First-principles data

crystal & space group & system & method & remark & result \\
\hline
Mn_W–H_ad complex in free-standing monolayer 2H-WSe$_{2}$ & - & - & r²SCAN+rVV10 & the same atoms are lower as another defect; not checked against measurements & complex binding energy (neutral defects, energy released on pairing) 1.44 eV \\
C on S's site beside a vacancy of S in the same plane in free-standing monolayer 2H-MoS2 & - & - & r²SCAN+rVV10 & not checked against measurements & complex binding energy (neutral defects, energy released on pairing) -0.05 eV \\
CoSi$_{2}$ (cobalt silicide) & Fm$\bar{3}$m & V_Co-V_Si divacancy & RPBE & not checked against measurements & complex binding energy (Si vacancy and Co vacancy, energy released on pairing) 0.13 eV \\
Ge on Sn's site beside a vacancy of S in free-standing monolayer 1T-SnS2 & - & - & HSE06 & not checked against measurements & complex binding energy (neutral defects, energy released on pairing) 0.42 eV \\
Al-Y compound Al$_{2}$Y & Fd$\bar{3}$m & substitutional Al on the Y sublattice paired with a single Y vacancy & PBEsol & not checked against measurements & complex binding energy (Y vacancy and Al on Y's site, energy released on pairing) -0.10 eV \\
Ta_W–H_ad complex in free-standing monolayer 2H-WS$_{2}$ & - & - & r²SCAN+rVV10 & the same atoms are lower as another defect; not checked against measurements & complex binding energy (neutral defects, energy released on pairing) 1.57 eV \\
CaSi (calcium silicide) & Cmcm & substitutional Si on the Ca sublattice paired with a single Ca vacancy & r2SCAN & not checked against measurements; uses lower magnetic states in which it wasn't relaxed & complex binding energy (Ca vacancy and Si on Ca's site, energy released on pairing) 0.14 eV \\
Mo_Te substitution with a neighbouring V_Te on the far side of free-standing 1L 2H-MoTe$_{2}$ & - & - & r²SCAN+rVV10 & not checked against measurements & complex binding energy (neutral defects, energy released on pairing) 0.72 eV \\
Al-Zr compound Al$_{3}$Zr & Pm$\bar{3}$m & substitutional Al on the Zr sublattice paired with a single Zr vacancy & r2SCAN & not checked against measurements & complex binding energy (Zr vacancy and Al on Zr's site, energy released on pairing) -0.07 eV \\
Sc-Al compound ScAl & Pm$\bar{3}$m & V_Sc-V_Al divacancy & PBEsol & not checked against measurements & complex binding energy (Al vacancy and Sc vacancy, energy released on pairing) -0.04 eV \\
Hf substituting for Mo adjacent to V_Se in free-standing monolayer 2H-MoSe$_{2}$ & - & - & r²SCAN+rVV10 & not checked against measurements & complex binding energy (neutral defects, energy released on pairing) 0.23 eV \\
Al-Hf compound Al$_{3}$Hf & I4/mmm & substitutional Al on the Hf sublattice paired with a single Hf vacancy, tetragonal D0_22-ordered, space group I4/mmm (No. 139) & RPBE & not checked against measurements; its lowest form is 2 × Hf vacancy plus Al interstitial & complex binding energy (2 × Hf vacancy and Al interstitial, energy released on pairing) 1.16 eV \\